Crystal	Symmetry	Method	Binding energy of chains [meV/Å]	Free chain's energy above the lowest solid [meV/Å]
triclinic AuPS₄	#2	rev-vdW-DF2	101	101